Computed values

| compound | symmetry | case | theory | result | experimental value |
|---|---|---|---|---|---|
| CaPd2As | Pnma | - | r2SCAN, from the Fermi surface | average plasma frequency 2.53 eV | - |
| RbPO<sub>3</sub> | Pnma, no. 62 | - | r2SCAN+rVV10 | magnetic moment 0.00 μ_B/atom | - |
| W<sub>2</sub>Si(131) slab | Fddd, no. 70 | - | r2SCAN+rVV10 | work function Φ 4.41 eV | - |
| Cu<sub>2</sub>CoSiO<sub>5</sub> | C2/c, no. 15 | temperature: 300, grain: 50 | Boltzmann equation in PET-OMat, on a structure that the potential relaxed and DFT didn't | mean relative phonon linewidth at 300 K (BTE, machine-learning potential) 6.21 %; coherence (tunnelling) conductivity normalised to total κ<sub>L</sub> at 300 K (BTE, MLIP force constants) 34.80 %; relative weight of the four-phonon channel in the scattering of phonons that carry heat, from MLIP-based Boltzmann transport at 300 K 11.0 %; phonon mean-free-path at a normalised accumulated thermal conductivity of 0.5 at 300 K (Peierls–Boltzmann equation, ML interatomic potential) 3.5 nm | - |
| Na17Fe5O16 | Cm | - | r2SCAN+U | density ρ 2.86 g/cm^3; ΔE vs. competing phases 19 meV atom⁻¹ | - |
| CuCd<sub>2</sub>GaTe<sub>4</sub> | I-42m, no. 121 | - | AMSET without the carriers' screening of phonons (r2SCAN's bands fitted to HSE06's, with spin-orbit coupling) | ratio of POP to total scattering rate for holes in the pristine crystal at T = 600 K 93 %; AMSET p-type PF_best/PF_worst at 600 K and the optimal doping for the best axis 1.0; doping-optimised p-type AMSET power factor along the most favourable axis at 600 K 17.8 μW/(cm K²); AMSET electrical conductivity at 600 K for a hole concentration of 10¹⁹ cm⁻³ 57 S/cm; hole mobility at p = 10¹⁹ cm⁻³ and 600 K (AMSET) 35 cm² V⁻¹ s⁻¹ | - |
| InN | F-43m | - | DFT (r2SCAN) | calculated band gap E<sub>g</sub> 0.00 eV | band gap = 0.61 eV (zincblende, direct) |
| Y<sub>2</sub>Se<sub>3</sub> | Fddd, no. 70 | - | r2SCAN's bands fitted to HSE06's (with spin-orbit coupling) | bandgap of the input band structure (HSE06 with SOC) 1.93 eV | - |
| Ga<sub>5</sub>As<sub>3</sub>Te<sub>3</sub> | Cm, no. 8 | temperature: 300 | Boltzmann equation in r2SCAN | isotropic average of the lattice thermal conductivity tensor at 300 K (Boltzmann transport, r2SCAN meta-GGA) 8.17 W/(m·K); minimum principal component of κ<sub>ph</sub>(300 K) from the BTE at the r²SCAN level 7.29 W/(m·K); ratio of maximum to minimum directional lattice thermal conductivity at 300 K from the Boltzmann transport equation with the r2SCAN functional 1.19; mean fractional phonon linewidth ⟨Γ/ω⟩ at T = 300 K from r²SCAN 0.7 %; proportion of the phonon thermal conductivity due to interband tunnelling at 300 K in r2SCAN 0.81 % | - |
| GaSiO<sub>3</sub> | P-31m, no. 162 | - | DFT (r2SCAN) | lattice thermal conductivity along the most conductive direction at 600 K (BTE, r2SCAN) 19.52 W/(m·K) | - |
| Au1 La5 Te4 | I4/m | temperature: 300, mass of: Te, mass: 64.0 | Boltzmann equation in r2SCAN+rVV10, with Te's mass set to 64 | mean phonon Γ/ω at 300 K (r2SCAN BTE, atomic mass of one species altered) 0.74 %; coherence fraction κ<sub>C</sub>/(κ<sub>P</sub> + κ<sub>C</sub>) at 300 K from r2SCAN BTE calculations with one element's mass modified 1.48 %; Γ<sub>4ph</sub>/Γ<sub>total</sub> of heat-carrying phonons at 300 K (r2SCAN, BTE, mass of one element changed) 13.8 %; mean free path above which phonons carry half of the heat at 300 K (Boltzmann transport equation, r²SCAN, altered mass for one element) 55.2 nm | - |
| wolframite-type NiMoO4 | P2/c | - | r2SCAN+U | calculated Kane energy parameter of the lowest vertical band-to-band transition 0.36 eV; calculated absorption onset relative to the band gap 0.11 eV; optical anisotropy Δn (589 nm) 0.304; index of refraction at 589 nm 2.87 | - |
| Ag3GeTe4 | Pm-3m | - | r2SCAN+rVV10 | bulk modulus B 67 GPa | - |
| BiGa2S4 | P4/nnc | - | DFT (r2SCAN) | optical permittivity ε<sub>opt</sub> 6.34; lowest optical phonon frequency ω<sub>opt</sub>(Γ) 35 1/cm; maximum zone-center phonon frequency with LO-TO splitting 400 1/cm; mean infrared-active phonon frequency 105 1/cm | - |
| Sr<sub>4</sub>PdCu<sub>3</sub> | P-6m2, no. 187 | - | DFT (r2SCAN) | E<sub>form</sub> -0.21 eV/atom | - |
| BaTeO4 | P21/c | - | DFT (r2SCAN) | lattice thermal conductivity along the most conductive direction at 300 K (BTE, r2SCAN) 2.68 W/(m·K) | - |
| Nd4Sb3 | I-43d | - | r2SCAN+rVV10, with independent particles | k<sub>film</sub>(193 nm) 2.35; film n at 193 nm 1.51; thickness for OD 3 at 193 nm 46 nm | - |
| As<sub>2</sub>Se<sub>2</sub>S | C2/m, no. 12 | - | HSE06+D3 | cell volume per atom 21.8 A^3/atom | - |
| PdSnS | P2<sub>1</sub>3, no. 198 | - | DFT (r2SCAN) | density ρ 7.25 g/cm^3; ΔE vs. competing phases -31 meV atom⁻¹; E<sub>coh</sub> 3.95 eV/atom | - |
| Ni<sub>3</sub>Cu<sub>4</sub>Zn | C2/m, no. 12 | - | DFT (r2SCAN) | cell volume per atom 11.2 A^3/atom | - |
| La<sub>2</sub>Pt<sub>4</sub>Al<sub>3</sub> | Cmce, no. 64 | - | r2SCAN with the coupling to phonons | linear specific heat coefficient at the r2SCAN level 15.61 mJ/(mol K²) | - |
| Au1 N1 Sr2 | Cmcm | - | DFT (r2SCAN) | density ρ 6.82 g/cm^3; ΔE vs. competing phases 3 meV atom⁻¹; E<sub>coh</sub> 3.70 eV/atom; DOS at the Fermi level 0.08 per eV per atom | - |
| Zr2PtSi2 | Immm | (011) surface | DFT (r2SCAN) | surface energy 1.96 J/m^2 | - |
| Ca<sub>3</sub>(BO<sub>3</sub>)P | P6<sub>3</sub>/mmc, no. 194 | temperature: 600, carriers: electrons, doping: 19 | DFT (r2SCAN) | electron mobility μ<sub>e</sub> at 600 K along the second-highest-mobility axis (AMSET) 4 cm² V⁻¹ s⁻¹; POP share of the total electron scattering rate at 600 K (pure crystal) 98 %; inverse electron lifetime due to polar phonons in the impurity-free crystal at 600 K 444.3 per ps; μ<sub>n</sub> from AMSET at 600 K and 10¹⁹ electrons/cm³ 3 cm² V⁻¹ s⁻¹; electrical conductivity at an electron concentration of 10¹⁹ cm⁻³ and 600 K (AMSET) 5 S/cm; peak n-type thermoelectric power factor S²σ at 600 K along the most favorable axis, from AMSET 7.2 μW/(cm K²) | - |